DFT results

PBEsol run on N diffusion along the Cu(111)/Ti(0001) coincidence interface, 4:3 lattice match, 30° rotation, strains of -0.6% and -0.6% in Ti (remark: the same calculation in r2SCAN missed its lab check; an idealized interface; metastable, as the host can rebuild around the defect; the defect probably lies lower away from the interface) finished: energy of the segregated solute minus that at its most stable site in bulk Cu = -3.69 eV
r2SCAN+rVV10 run on orthorhombic (Pca2_1) Hf0.5Zr0.5O2(001) ferroelectric capacitor with W(110) electrodes at zero bias, 8 cation planes thick, ordered alloy, bcc W strained to fit the film, abrupt single-domain model, polarization counted from cubic fluorite, with Mo in place of all the outermost cations and 1 O added for each outermost cation at its top interface, polarized away from the top interface (remark: the same calculation in HSE06 missed its lab check; sensitive to spin) finished: electron barrier Φe at the interface with negative bound polarization charge = 2.21 eV, φBn at the interface where P points from the film into the electrode = 2.04 eV, Schottky barrier for holes ΦBp (P away from the contact) = 2.42 eV, EF − EV at the interface that the polarisation points towards = 2.59 eV
HSE06 on r2SCAN geometries run on interstitial Co in PSG, P/Si = 0.125, net charge +1, Fermi energy at midgap, cell average over ground-state sites (remark: not checked against measurements; the glass is a bond-switching model) finished: solution energy (atomic Co reference) = -2.32 eV
rev-vdW-DF2 run on elementary step *C2H6 → *C2H5 + *H on tetragonal-phase MoSi2(110) with mixed Mo/Si termination (remark: not checked against measurements) finished: energy change of the surface reaction, each species adsorbed on its own = 0.44 eV